When RhPtCuIn (F-43m) is calculated with r2SCAN meta-GGA, the mean Bader basin volume V$_{Bader}$ of Rh is 16.5 Å³, the mean Bader basin volume V$_{Bader}$ of Pt is 19.0 Å³, the mean Bader basin volume V$_{Bader}$ of Cu is 11.1 Å³ and the mean Bader basin volume V$_{Bader}$ of In is 13.4 Å³.
When LaRh$_2$Ga$_9$ (P6/mmm) is calculated with r2SCAN meta-GGA, the mean Bader basin volume V$_{Bader}$ of La is 25.2 Å³, the mean Bader basin volume V$_{Bader}$ of Rh is 18.4 Å³ and the mean Bader basin volume V$_{Bader}$ of Ga is 17.3 Å³.
When CaTaNi10 (Pmmm) is calculated with r2SCAN meta-GGA, the mean Bader basin volume V$_{Bader}$ of Ca is 12.1 Å³, the mean Bader basin volume V$_{Bader}$ of Ta is 14.5 Å³ and the mean Bader basin volume V$_{Bader}$ of Ni is 12.5 Å³.
When LiNH2SO3 (Pca21) is calculated with r2SCAN meta-GGA, the mean Bader basin volume V$_{Bader}$ of Li is 3.1 Å³, the mean Bader basin volume V$_{Bader}$ of N is 16.7 Å³, the mean Bader basin volume V$_{Bader}$ of H is 3.3 Å³, the mean Bader basin volume V$_{Bader}$ of S is 3.9 Å³ and the mean Bader basin volume V$_{Bader}$ of O is 18.0 Å³.